PBE predicts that tetragonal ordered Mg$_{2}$Zn$_{0.5}$Cd$_{0.5}$As$_{2}$ (P-4m2) (superlattice with a 1 + 1 repeat) has a ΔE$_{f}$ of -0.4 eV per atom.

PET-OMat-S (machine-learned potential) gives monoclinic PdPtGeSi (Pm) (superlattice with a 1 + 1 repeat) a volume per atom of 16 Å³ per atom.

MACE-MPA-0 (machine-learned potential) gives trigonal GaSbAl$_{2}$N$_{2}$As$_{2}$ (P3m1) (superlattice with a 2 + 2 repeat) a ΔE$_{f}$ of -0.2 eV per atom.

r2SCAN predicts that rhombohedral ordered Ta$_{1.5}$Nb$_{1.5}$Sb (R-3) (superlattice with a 2 + 2 repeat) has an average DOS within approximately ±0.4 eV of the Fermi level of 0.464 states/eV per atom.

HSE03 gives a 2D sheet of GeBiSbS$_{4}$ (parallel bilayer, S-on-Ge stacking) (remark: doubtful: the step to a band edge, which was taken from another method's bands, may not hold here) a work function φ of 6.5 eV.

r2SCAN+SOC gives monoclinic TiTaMo$_{2}$ (C2/m) an average DOS within approximately ±0.4 eV of the Fermi level of 0.997 states/eV per atom.

PBEsol predicts that ZrSnSi4C2Ge4 (Pmm2) (2 + 2 superlattice) has a density ρ of 4.705 g/cc, an avg. NN distance r$_{NN}$ of 2.187 Å, an a-axis length of 3.291 Å, a cell length b of 3.913 Å, a length of lattice vector c of 34.90 Å and a Sn–neighbour distance averaged over the 2 closest atoms of 2.251 Å.

SevenNet-l3i5+D3(BJ) (machine-learned potential) gives trigonal ScGaIn$_{2}$O$_{6}$ (P-3m1) (superlattice with a 2 + 2 repeat) a Voigt–Reuss–Hill shear modulus of 62.24 GPa, an E$_{VRH}$ of 165.0 GPa, a Poisson's ratio (Voigt–Reuss–Hill average) of 0.326, a longitudinal acoustic velocity (polycrystalline average) of 6.393 km s⁻¹, a polycrystalline transverse sound velocity of 3.250 km s⁻¹ and a Debye temperature from elastic constants of 468.4 K.

r2SCAN predicts that orthorhombic W$_{2}$Re (Fmmm) has an a-axis length of 3.143 Å, a cell length b of 4.459 Å, a length of lattice vector c of 13.34 Å, a density ρ of 19.68 g/cc, an avg. NN distance r$_{NN}$ of 2.712 Å and a W–neighbour distance averaged over the 8 closest atoms of 2.727 Å.

PBE gives monoclinic ordered GeS$_{0.5}$Te$_{0.5}$ (Cm) (remark: doubtful) a m$_{e}$* of 0.16 m0.

r2SCAN predicts that trigonal ordered Hf$_{0.5}$Ti$_{0.5}$SeTe$_{0.5}$S$_{0.5}$ (P3m1) (superlattice with a 1 + 1 repeat) (remark: doubtful) has an average DOS within approximately ±0.4 eV of the Fermi level of 0.177 states/eV per atom.

PBEsol predicts that tetragonal PdPt (P4/mmm) (superlattice with a 3 + 3 repeat) has a density ρ of 16.96 g/cc, an avg. NN distance r$_{NN}$ of 2.745 Å, an a-axis length of 2.759 Å, a length of lattice vector c of 11.63 Å, a Pd–neighbour distance averaged over the 12 closest atoms of 2.748 Å and a Pt–neighbour distance averaged over the 12 closest atoms of 2.759 Å.